When gaseous ScH(acac)2 (acac: acetylacetonate) is calculated with ωB97X-D3(BJ), the dipole moment is 3.79 D.
We ran ωB97X-D3(BJ) on gaseous RuH(CH2CHCHCH2)(CH3O)(CO)2 (remark: a species has a lower, rearranged form) and found that its dipole moment is 3.58 D.